Within r2SCAN meta-GGA, Ca3BN3 (P4/mmm) is found to have a ΔE_f of -1.28 eV/atom.
Within HSE06 hybrid DFT, CsLaTiO4 (P21) is found to have a ΔE_f of -3.03 eV/atom.
Within r2SCAN meta-GGA, LuRu2P2 (I4/mmm) is found to have a ΔE_f of -1.08 eV/atom.
Within r²SCAN+D4, LaVON₂ (Pc) is found to have a ΔE_f of -2.07 eV/atom.
Within DFT (PBE), LiSb(BF₄)F₃ (Pmn2₁) is found to have a ΔE_f of -2.68 eV/atom.
Within r²SCAN+U, Mn₃O₅ (P-1) is found to have a ΔE_f of -1.91 eV/atom.
K2W3O9 (P4/mmm) was studied in r2SCAN meta-GGA, where its ΔE_f equals -2.34 eV/atom.
Within DFT (PBE), KScSnS₄ (P2₁/m) is found to have a ΔE_f of -1.21 eV/atom.
CsMgNbO₄ (F-43m) was studied in r²SCAN+rVV10, where its ΔE_f equals -2.75 eV/atom.
Fe₂VO₄ (Pmma) was studied in r2SCAN meta-GGA, where its ΔE_f equals -1.94 eV/atom.
VO(AsO₄) (Cc) was studied in r²SCAN+U, where its ΔE_f equals -1.81 eV/atom.
Within r2SCAN meta-GGA, SrPbWO₅ (C2/m) is found to have a ΔE_f of -2.39 eV/atom.